Computed values

Al₂SiS (space group I-42d) by DFT-r2SCAN → ΔE_f -0.44 eV atom⁻¹
AgS₂ (space group Pa-3) by r2SCAN+rVV10 → ΔE_f -0.09 eV atom⁻¹
Zr₄Co₂In₃Sn₂ (space group P2/m) by DFT-r2SCAN → ΔE_f -0.40 eV atom⁻¹
ZnAlSbTe (space group R3m) by r2SCANh → ΔE_f -0.46 eV atom⁻¹